DFT results

Compound & Symmetry & Case & Theory & Remark & Theoretical strength as a fraction of the shear modulus (τ$_{th}$/μ) \\
\hline
HfO$_2$ & P2$_1$/c, #14 & baddeleyite structure, axes a < b < c, β = 100°, in shear on (110) along [001], other stresses relaxed & DFT (r2SCAN) & this method missed its lab check & 0.120 \\
ZrB$_2$ & P6/mmm, #191 & AlB2-type structure, in shear on (10-10) along [0001], other stresses relaxed & DFT (r2SCAN) & this method missed its lab check & 0.187 \\
SiO$_2$ & P3$_1$21, #152 & α-quartz structure, in shear on (0001) along [-12-10], other stresses relaxed & DFT (r2SCAN) & this method missed its lab check; the functionals may not fail in the same way; the indices depend on the axes' setting, which may be turned 180° about c from the usual one; in r2SCAN an instability sets in before the peak & 0.148 \\
Nb & Im$\bar{3}$m, #229 & in shear on (001) along [100], other stresses relaxed & DFT (r2SCAN) & this method missed its lab check; the structure may change to another form before the highest stress & 1.217 \\